compound & space group & theory & result \\
\hline
rhombohedral Ba$_2$SbBr & R$\bar{3}$m & SevenNet-l3i5 (machine-learned potential) & Voigt–Reuss–Hill shear modulus 9.50 GPa; VRH-averaged elastic modulus E 25.64 GPa; elastic stiffness c11 40.63 GPa; elastic stiffness c12 20.08 GPa; elastic stiffness c13 24.50 GPa; elastic stiffness c33 36.45 GPa \\
monoclinic aluminum chromium carbide Al$_2$Cr$_2$C$_3$ & C2/m & SevenNet-l3i5 (machine-learned potential) & Voigt–Reuss–Hill shear modulus 63.29 GPa; VRH-averaged elastic modulus E 165.4 GPa; isotropic Poisson ratio (VRH) 0.307; longitudinal wave velocity of the polycrystalline aggregate 7.112 km/s; shear sound speed (polycrystalline) 3.752 km/s; θ$_D$^el 575.2 K \\
tetragonal cerium manganese copper germanide CeMnCuGe$_2$ & I$\bar{4}$m2 & MACE-MPA-0 (machine-learned potential) & Voigt–Reuss–Hill shear modulus 50.33 GPa; VRH-averaged elastic modulus E 126.0 GPa; elastic stiffness c11 139.5 GPa; elastic stiffness c12 49.99 GPa; elastic stiffness c13 61.83 GPa; elastic stiffness c33 137.2 GPa \\
TiWCo5CuAl4 & Pmmm & MACE-MPA-0 (machine-learned potential) & Voigt–Reuss–Hill shear modulus 67.43 GPa; VRH-averaged elastic modulus E 181.4 GPa; isotropic Poisson ratio (VRH) 0.345; longitudinal wave velocity of the polycrystalline aggregate 6.049 km/s; shear sound speed (polycrystalline) 2.940 km/s; θ$_D$^el 425.2 K \\
trigonal hafnium chromium aluminum carbide HfCr$_3$Al$_2$C$_2$ & P3m1 & SevenNet-l3i5 (machine-learned potential) & Voigt–Reuss–Hill shear modulus 66.72 GPa; VRH-averaged elastic modulus E 176.3 GPa; elastic stiffness c11 260.3 GPa; elastic stiffness c12 129.7 GPa; elastic stiffness c13 114.4 GPa; elastic stiffness c33 245.6 GPa \\
CaOsFeP2 & I-4m2 & MACE-MPA-0 (machine-learned potential) & Voigt–Reuss–Hill shear modulus 60.89 GPa; VRH-averaged elastic modulus E 148.1 GPa; elastic stiffness c11 204.5 GPa; elastic stiffness c12 59.74 GPa; elastic stiffness c13 49.75 GPa; elastic stiffness c33 102.5 GPa \\
tetragonal CaB$_2$Se$_4$ & I4/m & PET-OMAD-S (machine-learned potential) & Voigt–Reuss–Hill shear modulus 12.72 GPa; VRH-averaged elastic modulus E 33.29 GPa; elastic stiffness c11 51.89 GPa; elastic stiffness c12 17.48 GPa; elastic stiffness c13 4.23 GPa; elastic stiffness c33 114.1 GPa \\
orthorhombic copper bismuth telluride CuBiTe$_3$ & Cmc2$_1$ & MACE-MPA-0 (machine-learned potential) & Voigt–Reuss–Hill shear modulus 10.95 GPa; VRH-averaged elastic modulus E 30.07 GPa; isotropic Poisson ratio (VRH) 0.373; longitudinal wave velocity of the polycrystalline aggregate 2.862 km/s; shear sound speed (polycrystalline) 1.287 km/s; θ$_D$^el 134.8 K \\
trigonal Cd$_3$Mg$_3$S$_2$Se$_4$ & P3m1 & SevenNet-0 (machine-learned potential) & Voigt–Reuss–Hill shear modulus 15.99 GPa; VRH-averaged elastic modulus E 43.04 GPa; elastic stiffness c11 70.16 GPa; elastic stiffness c12 38.52 GPa; elastic stiffness c13 32.05 GPa; elastic stiffness c33 72.72 GPa \\
tetragonal cesium niobium oxide Cs$_3$NbO$_8$ & I$\bar{4}$2m & r2SCAN meta-GGA & Voigt–Reuss–Hill shear modulus 12.13 GPa; VRH-averaged elastic modulus E 32.15 GPa; elastic stiffness c11 64.73 GPa; elastic stiffness c12 22.70 GPa; elastic stiffness c13 15.94 GPa \\
Li3MgV2Pd18 & I4mm & SevenNet-0 (machine-learned potential) & Voigt–Reuss–Hill shear modulus 36.95 GPa; VRH-averaged elastic modulus E 101.2 GPa; elastic stiffness c11 195.8 GPa; elastic stiffness c12 79.28 GPa; elastic stiffness c13 115.2 GPa; elastic stiffness c33 155.5 GPa \\
cubic intermetallic IrAg$_7$ & Fm$\bar{3}$m & SevenNet-l3i5 (machine-learned potential) & Voigt–Reuss–Hill shear modulus 30.79 GPa; VRH-averaged elastic modulus E 84.67 GPa; elastic stiffness c11 137.7 GPa; elastic stiffness c12 100.5 GPa; elastic stiffness c44 43.14 GPa; isotropic Poisson ratio (VRH) 0.375 \\